[r²SCAN+U] Ni3SbP4O16 (space group Pm, monoclinic): magnetization = 0.22 T, spin polarisation at the Fermi level = 100 %
[r²SCAN+rVV10] AgNaGeBr4 (space group Imma, orthorhombic): dNN(Ag–Br) = 2.65 angstrom, dNN(Ge–Br) = 2.78 angstrom, dNN(Na–Br) = 2.87 angstrom
[r²SCAN+rVV10] LiXe3F12As (space group P2_1, monoclinic): stiffness coefficient c46 = -1.1 GPa
[r2SCAN] Zn4Cu3Ir2 (space group C2/m, monoclinic): stiffness coefficient c46 = -11.3 GPa
[r2SCAN] RhBa6S (space group R-3, rhombohedral): magnetization = 0.024 T, spin polarisation at the Fermi level = -53 %
[r²SCAN+U] NiLi2Na2TeO6 (space group C2, monoclinic): volume per atom = 10.4 Å³ per atom
[r2SCAN] Fe5WTa6 (space group Cmmm, orthorhombic): volume per atom = 14.8 Å³ per atom
[r²SCAN+rVV10] SnCaSe2F (space group P4/nmm, tetragonal): imaginary part of the dielectric constant due to interband transitions at 3 eV = 6.6, imaginary part of the dielectric constant due to interband transitions at 5 eV = 7.3
[r2SCAN] CrWV2 (space group Immm, orthorhombic): compression modulus = 245 GPa
[r²SCAN+U] NpPO4F (space group Pnma, orthorhombic): number of electrons in occupied 6d states per Np atom = 1.3, band center ε_6d − E_VBM of occupied Np states = -4.50 eV, number of electrons in occupied 5f states per Np atom = 3.6, band center ε_5f − E_VBM of occupied Np states = -0.94 eV, number of electrons in occupied 3p states per P atom = 1.0, band center ε_3p − E_VBM of occupied P states = -5.53 eV
[HSE06] Mn2YSr3O8 (space group Amm2, orthorhombic): computed bandgap = 0.00 eV
[r²SCAN+rVV10] BaCuSb (space group I41md): formation enthalpy = -0.80 eV per atom